DFT results

Crystal, System, Method, Remark, Result
"Si(100)-(2×1), with one F on each dimer atom", "etch step Br(g) → Br (on its neighbour Si), with the surface's Si-Si parted (the first reaction of Br• near the Si-Si dimer bond of (*Si)2(*SiF)SiF), 1.18 nm² cell", HSE06-D3(BJ)//r²SCAN+rVV10, this method missed its lab check on barriers; a barrierless path may exist; a lower path may exist; another bond may react more easily; its electronic state is in doubt; other bonds change too; semilocal DFT tends to lower or remove radicals' barriers; the etchant has already bound at the start; the path was followed in a higher electronic state; the saddle covers only part of the step; the saddle may be that of another motion, reverse reaction barrier 0.54 eV
otherwise H-covered Ge(001)-2×1, "reaction SiH2CH3* + H* → SiH2* + CH4(g) (elimination from an adsorbed fragment; the group's CH3 leaves with the other site's H) at the two atoms of one dimer (Ge-SiH2CH3 and Ge-H), 2.56 nm² cell", HSE06-D3(BJ)//r²SCAN+rVV10, not checked against measurements; the path's product lies well above the lowest, reverse barrier height with respect to the products in their adsorbed state 1.05 eV
α-cristobalite SiO2(101) with 4.9 Q3 silanols (single Si-OH) per nm², "reaction O-H* + V(NEtMe)4 → O-V(NEtMe)3* + HNEtMe (first ligand exchange), surface cell area 1.63 nm²", HSE06-D3(BJ)//r²SCAN+rVV10, r2SCAN+rVV10 missed its lab check on barriers; a barrierless path may exist; a higher saddle may lie on the way; other bonds change too; the saddle covers only a later part of the step; the saddle covers only part of the step, reverse barrier height with respect to the products in their adsorbed state 0.71 eV